Computed values

the aqueous equilibrium [VO2F(OH)]⁻ ⇌ [VO3F]²⁻ + H⁺; PBE0-D3(BJ)/SMD//B3LYP-D4 with no outer waters and a literature proton hydration energy (remark: the same calculation in ωB97M-V/SMD missed its lab check; the method's mean absolute error on like measurements is 4.1 log units); acid dissociation exponent at 25 °C: 14.8
the reaction MoCp(CO)2(NO)(g) + 1/6 (CH3)3CNH2(g) → Mo(s) + 1/6 CH3C(CH2)CH3(g) + 11/8 CH2CHCCH(g) + 3/2 CO2(g) + 7/12 N2(g); ωB97M-V with measured sublimation enthalpies (remark: this method missed its lab check); ΔH_rxn(298 K): -0.15 eV
Si+Ti co-substituted ZrO2 with the tetragonal P42/nmc structure (cation-site fractions: 6.25% Si, 6.25% Ti), stress-free, one quasi-random Zr28Si2Ti2O64 cell; GGA-PBEsol (remark: the same calculation in r2SCAN+rVV10 missed its lab check; the tetragonal cell is distorted, and is tetragonal only on average; the cell is held, and may deform if free); one third of the trace of the static dielectric tensor at fixed strain: 50.5; lowest principal static κ at fixed strain: 20.8; middle eigenvalue of the static dielectric tensor at fixed strain: 52.5; highest principal static relative permittivity at constant strain: 78.2
an isolated pair of neutral Cu and Pb atoms, lowest electronic state found, head-on collision, by centre-of-mass energy; scalar-relativistic PBE0 (remark: not checked against measurements); r_min(E = 1000 eV): 0.672 Å; r_min(E = 3000 eV): 0.4951 Å
reaction of [SbCl(OH)2] with H2O in water to give [SbCl(OH)3]⁻ and H⁺; ωB97M-V/SMD//B3LYP-D4 with 12 explicit outer waters (remark: this method missed its lab check; the method's mean absolute error on like measurements is 1.6 log units); acid dissociation exponent at 25 °C: 2.1; Δ_rG° at 25 °C: 12.0 kJ mol⁻¹
wet-chemical oxidation by aqueous HO2⁻ of the Ge-H bond in Ge(GeH3)2(OH)-H (cluster model for germanium), 3 further explicit waters, etchant at 1 mol/L, one-step oxidation; ωB97M-V/C-PCM//B3LYP-D4 (remark: this method missed its lab check; the change with temperature is unreliable; B3LYP-D4 and ωB97M-V disagree, so the saddle may be misplaced; probably too high, as this functional overestimates saddles with a long O-O bond; ωB97M-V's barriers for Ge and SiGe are far above those from measured etch rates); log10 of the Eyring rate constant per bond (s⁻¹) at 80 °C and 1 M etchant: -8.3
direct dissociation of CO* to adsorbed C and adsorbed O over Rh(111); harmonic transition-state theory on r2SCAN+rVV10//rev-vdW-DF2 (remark: the same calculation in rev-vdW-DF2 missed its lab check on barriers; the slab's lower magnetic state isn't used); log10 k_f(200 °C) in s⁻¹: -17.2; log10 k_f(300 °C) in s⁻¹: -12.1; log10 k_f(400 °C) in s⁻¹: -8.4; log10 of the site-normalized backward rate constant in s⁻¹ at unit coverages, 300 °C: -4.4; common logarithm of the reaction probability per molecule striking the surface from the gas at 300 °C: -8.4
disordered RuO2 layer on Ru(0001), with 3.8 OH per nm² (a model of ruthenium's native oxide), reaction O-H* + SiMe2(NMe2)2 → O-SiMe2(NMe2)* + HNMe2 (SiMe2(NMe2)2 = bis(dimethylamino)dimethylsilane), 1.57 nm² cell, gas at 10 Pa; transition-state theory on r2SCAN+rVV10 (remark: this method missed its lab check on sticking probabilities; a higher saddle may lie on the way; includes a change of the surface's moments; includes a rearrangement of the surface; its electronic state is in doubt; one patch of a glass that a learned potential made; with estimated vibrations); Arrhenius activation energy at 250 °C, relative to the adsorbed state: 0.58 eV; log10 of the attempt frequency for reaction from the adsorbed state in s⁻¹ at 250 °C: 14.2; log10(k/s⁻¹) from the adsorbed state at 250 °C: 8.7
O interstitial in low-density amorphous InGaZnO4 (5.53 g/cm³), at a site where it rests at charge 0 as a peroxide ion, with O bonded to In at 2.29 Å, In at 2.29 Å, and O bonded to In at 2.12 Å, In at 2.22 Å, In at 2.31 Å, Fermi level at the conduction band minimum, against ½O2; DD-PBE0 (remark: a learned potential made the glass; not checked against measurements, and a related check on crystals missed; a single hole may be bound too weakly; one site in one model); defect formation energy E^f[X^q] for q = -1: -0.25 eV
Si dangling bond backed by two O and one Si near the SiO2/Si(111) interface, 1.4 Å into the amorphous SiO2 from interface 1, total charge 0, reaction: Si• + H2 → Si-H + H; r2SCAN+rVV10 (remark: one path at one site in one model; the released atom ends up bonded, not free; an end point may not be fully relaxed; more than one step, with one saddle converged; the same calculation in HSE06 missed its lab check); relative energy of the transition state (zero: separated neutral dangling bond and H2 gas molecule): 0.50 eV
orthorhombic platinum silicide, r2SCAN structure, axes b < a < c; HSE (remark: the lattice has imaginary phonons at 295 K in one or more functionals); ballistic conductance per unit area across the (001) plane: 0.396 ×10¹⁵ S/m²; ballistic conductance per unit area across the (100) plane: 0.456 ×10¹⁵ S/m²; ballistic conductance per unit area across the (010) plane: 0.437 ×10¹⁵ S/m²; ballistic conductance per unit area across the (110) plane: 0.446 ×10¹⁵ S/m²; ballistic conductance per unit area across the (101) plane: 0.455 ×10¹⁵ S/m²; ballistic conductance per unit area across the (011) plane: 0.440 ×10¹⁵ S/m²
cubic boron nitride (BN) [F-43m, no. 216], vacancy–vacancy complex (VB–VN), charge +2, spin 1, about C3v symmetry, nucleus: B with 4 N at 1.56 to 1.57 Å, 2.9 Å from the atom with the most spin, mean of 3 alike; r2SCAN on HSE06 geometries; ¹¹B nuclear quadrupole coupling eQV_zz/h: 0.08 MHz; spin density integrated over the atom's Voronoi cell: -0.002 electrons
monoclinic Al8Mo3 [C2/m, no. 12], molybdenum on the aluminum site (MoAl), site of multiplicity 4 and symmetry m, lowest such form found, cell with β = 101°; r2SCAN + dilute-defect thermodynamics with r2SCAN vibrations (remark: not checked against measurements; uses lower magnetic states in which it wasn't relaxed); log10 c_eq (per lattice site) at 400 °C, stoichiometric composition: -13.6; lg c_d at thermal equilibrium, 400 °C, +0.2 at.% Al off stoichiometry, c_d per lattice site: -25.4; lg c_d at thermal equilibrium, 400 °C, +0.2 at.% Mo off stoichiometry, c_d per lattice site: -2.7
gas-phase Cl⁺ formation via e⁻ + BrCl → Br + Cl⁺ + 2e⁻; r2SCAN-D4//ωB97X-D3(BJ) (remark: not checked against measurements); reaction threshold energy from thermochemistry at 0 K: 15.27 eV
Si(100)-(2×1), with one H on each dimer atom, reaction PCl3 → PCl2* + Cl*, 1.18 nm² cell, gas at 10 Pa; transition-state theory on HSE06-D3(BJ)//r2SCAN+rVV10 (remark: r2SCAN+rVV10 missed its lab check on sticking probabilities; with estimated vibrations); log10(k/s⁻¹) from the adsorbed state at 250 °C: -2.4
gaseous ClF5, name: chlorine pentafluoride; ωB97M-V//ωB97X-D3(BJ) (remark: not checked against measurements); vertical IP: 13.31 eV; adiabatic ionisation energy: 12.61 eV; electron affinity (vertical): 1.20 eV; adiabatic EA: 4.01 eV
orthorhombic titanium disilicide (TiSi2) [Fddd, no. 70], vacancy-mediated palladium diffusion, on Si's site, paired with a vacancy of Si, axes a < b < c, rich limits set by the pure elements or spontaneous vacancies, ignoring other compounds; PBEsol on r2SCAN geometries (remark: the same calculation in r2SCAN missed its lab check; an upper bound; diffusion in real samples may be far faster); Ti-rich activation energy for diffusion via equilibrium vacancies: 2.29 eV; Si-rich activation energy for diffusion via equilibrium vacancies: 3.30 eV
metal–ferroelectric–metal stack (P4mm BaTiO3 (001) film, VN (001) electrodes, short-circuited), 17 cation planes thick, ending in BaO, rock-salt VN strained to fit the film, abrupt single-domain model; r2SCAN+rVV10 (remark: this method missed its lab check; carriers spilled into the film in r2SCAN+rVV10, so barriers and fields reflect a pinned band edge, not the interface; includes any change in the interface's bonding); n-type SBH difference between polarization states (away from minus toward the electrode): -0.47 eV; Δφ_Bn on switching P from pointing toward the electrode to pointing away from it, scaled to the thick-film limit: -0.41 eV; λ_eff: -0.053 Å
bare TiN(100), (dimethylamino)trimethylsilane adsorbed, 1.16 nm² cell; r2SCAN+rVV10; closest N···Ti contact, N of the molecule to Ti of the surface: 2.53 Å; adsorption-induced elongation of the molecule's longest-stretched Si-N bond: 3 %; q_Bader of the adsorbed molecule: -0.07 e
the aqueous cleavage of the Si-Cl bond of Si(OH)3-Cl by water (helped by HF), 3 further explicit waters, etchant at 1 mol/L, direct path with no adduct; PBE0-D3(BJ)/SMD//B3LYP-D4 (remark: this method missed its lab check; the change with temperature is unreliable); log10 of the Eyring rate constant per bond (s⁻¹) at 80 °C and 1 M etchant: 3.3
substitutional Ta on one Si site 1.9 Å below the Si-terminated NbSi2(10-12) surface; RPBE on rescaled rev-vdW-DF2 geometries (remark: the same calculation in rev-vdW-DF2 missed its lab check on pure metals); Ta-for-Si substitution energy vs. solid tantalum and silicon: 1.63 eV; energy of segregation from the corresponding site 4.1 Å deep to this site (negative if favorable): -0.14 eV
aqueous conversion of [WO2(OH)2(H2O)2] (distorted octahedral, singlet) to [WO2(OH)2] (tetrahedral, singlet), balanced by liquid water; LC-ωPBE-D3(BJ)/SMD//B3LYP-D4 with no outer waters (remark: not checked against measurements); ΔG⦵ at 25 °C: -1.0 kJ mol⁻¹
gas-phase dissociation Hf(EtCp)(NMe2)2⁺ (rearranged) → Hf(EtCp)(NMe2) + NMe2⁺; ωB97M-V//ωB97X-D3(BJ) (remark: not checked against measurements; spin-contaminated; a ground state's spin is unsure; the ion is taken intact, though it has a lower isomer); ΔE_diss(0 K): 7.86 eV
an O vacancy near the interface of amorphous HfO2 on amorphous In2O3, 6.5 Å into the amorphous In2O3 from interface 1, total charge +2, reaction: H in the O vacancy + H on a nearby anion → the vacancy + H2; r2SCAN + transition-state theory with a kT/h prefactor (remark: one path at one site in one model; the reactants have a lower arrangement; not checked against measurements); log10 of the ZPE-corrected forward rate constant in s⁻¹ at 125 °C: 3.4; log10 of the ZPE-corrected forward rate constant in s⁻¹ at 400 °C: 7.5